Formula & Space group & Method & Lattice parameter along the a axis [Å] & Lattice parameter c [Å] & Volumetric mass density [g/cm³] & Mean distance to the closest neighbouring atom [Å] \\
\hline
Ti$_2$TaV$_3$C$_4$ & P-3m1 & r2SCAN & 3.044 & 14.50 & 6.817 & 2.064 \\